Calculated properties

## gas-phase silylation WH2Cp2 + SiH2Cl2 → WH(SiHCl2)Cp2 + H2
ωB97X-D3(BJ) results
W-Si distance (new bond in the first product): 2.47 Å
W-Si Mayer bond order (new bond in the first product): 0.95
Hirshfeld charge on the W in the first product: 0.15 e
H-H distance (new bond in the second product): 0.76 Å
H-H Mayer bond order (new bond in the second product): 1.00

## silylation channel of the gas-phase WOCl4 + SiHCl3 reaction leading to WO(SiCl3)Cl3 + HCl
ωB97X-D3(BJ) results
W-Si distance (new bond in the first product): 2.57 Å
W-Si Mayer bond order (new bond in the first product): 0.83
Hirshfeld charge on the W in the first product: 0.58 e
H-Cl distance (new bond in the second product): 1.28 Å
H-Cl Mayer bond order (new bond in the second product): 0.99

## silylation channel of the gas-phase WOCl4 + Si2H6 reaction leading to WO(SiH3)Cl3 + SiH3Cl
ωB97X-D3(BJ) results
W-Si distance (new bond in the first product): 2.57 Å
W-Si Mayer bond order (new bond in the first product): 0.90
Hirshfeld charge on the W in the first product: 0.58 e
Si-Cl distance (new bond in the second product): 2.05 Å
Si-Cl Mayer bond order (new bond in the second product): 1.13
Hirshfeld charge on the Si in the second product: 0.34 e